- 4H-carborundum, Be-on-C substitution, 4H structure, k site of the C sublattice, defect charge -2, 1e20 defects per cm³, phonon-carrier scattering excluded, isotropic average: PBEsol (partly with r2SCAN force constants) + T-matrix and Boltzmann transport (remark: the same calculation in r2SCAN missed its lab check on dopants that give free carriers; the defect's scattering is probably a little low; the change in the bonds probably reaches beyond the atoms calculated) reduction in lattice thermal conductivity at 300 K 41 %, additional thermal resistivity at 300 K 1.6 m K/kW
- wurtzite aluminium nitride in No. 186, Sb-on-Al substitution, defects of charge -2 at 1×10²⁰ cm⁻³, no scattering by free electrons or holes, mean over crystal directions: r2SCAN + T-matrix and Boltzmann transport (remark: this method missed its lab check on dopants that give free carriers; the defect's scattering is probably a little low) reduction in lattice thermal conductivity at 300 K 76 %, additional thermal resistivity at 300 K 9.4 m K/kW
- rock-salt magnesium monoxide, Sb-on-Mg substitution, defect charge +3, concentration 1e20 cm⁻³, carrier-phonon scattering not included: HSE06 (partly with r2SCAN force constants) + T-matrix and Boltzmann transport (remark: the same calculation in r2SCAN missed its lab check on dopants that give free carriers; the defect's scattering is probably a little low) reduction in lattice thermal conductivity at 300 K 33 %, additional thermal resistivity at 300 K 8.9 m K/kW
- elemental silicon-I, Bi substitutional, defect charge +1, concentration 1e20 cm⁻³, carrier-phonon scattering not included: HSE06 (partly with r2SCAN force constants) + T-matrix and Boltzmann transport (remark: the same calculation in r2SCAN missed its lab check on dopants that give free carriers; from a small supercell, whose images affect the defect strongly) reduction in lattice thermal conductivity at 300 K 65 %, additional thermal resistivity at 300 K 11 m K/kW
- c-boron nitride, F interstitial, defect charge +1, concentration 1e20 cm⁻³, carrier-phonon scattering not included: HSE06 (partly with r2SCAN force constants) + T-matrix and Boltzmann transport (remark: the same calculation in r2SCAN missed its lab check on dopants that give free carriers; the defect's scattering is probably a little low; from a small supercell, whose images affect the defect strongly) reduction in lattice thermal conductivity at 300 K 44 %, additional thermal resistivity at 300 K 0.88 m K/kW